Simulation summary

r²SCAN+rVV10 run on Ag3PSe4 in Pmn2_1 finished: calculated lowest direct bandgap = 0.99 eV
HSE06 run on Gd2H4S in R-3m finished: calculated lowest direct bandgap = 2.20 eV
HSE06 run on CaGe4O9 in P321 finished: calculated lowest direct bandgap = 5.19 eV
HSE06 run on HgLa2S4 in C2/m finished: calculated lowest direct bandgap = 3.12 eV